First-principles data

Formula	Case	Functional	Remark	Result
gaseous ScCl2(SMe)⁺	doublet, cation of: dichloro(methanethiolato)scandium	ωB97X-D3(BJ)	-	distance between the central Sc atom and a coordinating Cl atom 2.215 Å; distance between Sc and S 2.574 Å; bond angle ∠(Cl–Sc–Cl) 120 deg; smallest ∠(Cl–Sc–S) 100 deg; maximum Cl–Sc–S valence angle 101 deg
gaseous ScCl2(OMe)⁻	doublet, anion of: dichloro(methoxo)scandium	ωB97X-D3(BJ)	-	distance between the central Sc atom and a coordinating Cl atom 2.418 Å; distance between Sc and O 1.914 Å; bond angle ∠(Cl–Sc–Cl) 122 deg; Cl–Sc–O valence angle 119 deg
pre-abstraction complex for ScCl3 + CH3 → ScCl2 + CH3Cl (gas phase)	spin doublet	ωB97X-D3(BJ)	-	Sc–Cl distance (bond broken in the reaction) 2.28 Å; Sc-Cl Mayer bond order (bond broken by the reaction) 1.06; C–Cl distance (bond formed in the reaction) 3.58 Å; MBO(C–Cl) for the bond formed during the reaction 0.00
pre-reactive complex for the silylation reaction ScCl3 + SiH2Cl2 → Sc(SiHCl2)Cl2 + HCl in the gas phase	singlet state	ωB97X-D3(BJ)	-	Sc–Cl distance (bond broken in the reaction) 2.30 Å; Sc-Cl Mayer bond order (bond broken by the reaction) 0.97; H–Si distance (bond broken in the reaction) 1.47 Å; H-Si Mayer bond order (bond broken by the reaction) 0.95; Sc–Si distance (bond formed in the reaction) 3.53 Å; MBO(Sc–Si) for the bond formed during the reaction 0.00
gaseous ScCl2Br⁻	doublet, anion of: bromodichloroscandium	ωB97X-D3(BJ)	-	distance between the central Sc atom and a coordinating Cl atom 2.391 Å; distance between Sc and Br 2.550 Å; Br–Sc–Cl valence angle 120 deg; bond angle ∠(Cl–Sc–Cl) 120 deg
pre-abstraction complex for ScCl3 + SiH3 → ScCl2 + SiH3Cl (gas phase)	spin doublet	ωB97X-D3(BJ)	-	Sc–Cl distance (bond broken in the reaction) 2.29 Å; Sc-Cl Mayer bond order (bond broken by the reaction) 1.01; Si–Cl distance (bond formed in the reaction) 3.34 Å; MBO(Si–Cl) for the bond formed during the reaction 0.05
the gas-phase ligand exchange ScCl3 + AlH(CH3)2 → ScHCl2 + Al(CH3)2Cl	-	ωB97X-D3(BJ)	-	Sc–Cl bond distance (reacting bond, first reactant) 2.27 Å; Mayer bond order in reactant 1 of the Sc–Cl bond involved in the reaction 1.09; Sc Hirshfeld charge (first reactant) 0.70 e; R_Al–H (reacting bond in reactant 2) 1.59 Å; Al–H Mayer bond order in the second reactant (reacting bond) 0.94; Hirshfeld charge on Al in the second reactant 0.55 e
the gas-phase insertion ScCl3 + SiF2 → Sc(SiClF2)Cl2	-	ωB97X-D3(BJ)	the bond is only partly broken in the product	Sc–Cl distance in the product (broken bond) 2.45 Å; Mayer bond index for the cleaved Sc-Cl bond in the product 0.62; new Sc–Si bond length in the product 2.63 Å; Mayer bond order of the new Sc-Si bond in the product 0.74; new Si–Cl bond length in the product 2.35 Å; Mayer bond order of the new Si-Cl bond in the product 0.62
gaseous ScCl2Br	-	PBE0-D3(BJ)	-	distance from the central Sc to the ligand Cl atom 2.267 Å; distance from the central Sc to the ligand Br atom 2.421 Å; intrinsic atomic orbital partial charge on the central scandium 1.29 e; net Bader charge on the Sc center 1.98 e
gaseous ScCl3(PH3)⁺	doublet, cation of: trichloro(phosphine)scandium	ωB97X-D3(BJ)	-	distance between the central Sc atom and a coordinating Cl atom 2.275 Å; distance between Sc and P 2.820 Å; bond angle ∠(Cl–Sc–Cl) 108 deg; smallest ∠(Cl–Sc–P) 69 deg; maximum Cl–Sc–P valence angle 70 deg
gaseous ScCl2(SH)	-	PBE0-D3(BJ)	-	distance from the central Sc to the ligand Cl atom 2.277 Å; distance from the central Sc to the ligand S atom 2.366 Å; intrinsic atomic orbital partial charge on the central scandium 1.28 e; net Bader charge on the Sc center 1.96 e
metathesis reaction ScCl3 + SiH(CH3)3 → ScHCl2 + SiCl(CH3)3 in the gas phase	-	ωB97X-D3(BJ)	-	Sc–Cl bond distance (reacting bond, first reactant) 2.27 Å; Mayer bond order in reactant 1 of the Sc–Cl bond involved in the reaction 1.09; Sc Hirshfeld charge (first reactant) 0.70 e; R_Si–H (reacting bond in reactant 2) 1.49 Å; Si–H Mayer bond order in the second reactant (reacting bond) 0.94; Hirshfeld charge on Si in the second reactant 0.36 e